DFT results

DFT-r2SCAN run on Sr2NiCu3Si2 (strontium nickel copper silicide) [P3m1] finished: elastic constant C11 = 188 GPa, elastic constant C12 = 61.0 GPa, elastic constant C13 = 20.2 GPa, elastic constant C33 = 119 GPa, elastic constant C44 = 16.0 GPa, elastic constant C14 = 1.4 GPa
DFT-r2SCAN run on intermetallic Sr2InSn5 [Immm] finished: interband ε2 at 0.5 eV = 94, interband ε2 at 0.75 eV = 49, interband ε2 at 1 eV = 47, interband ε2 at 1.25 eV = 39, interband ε2 at 1.5 eV = 30, interband ε2 at 2 eV = 15